We ran PET-MAD-S 1.6 (machine-learned potential) on InSc2Al4N7 (R3m) (-2% isotropic strain within the (0001) plane) and found that its average volume per atom is 12 Å³ per atom.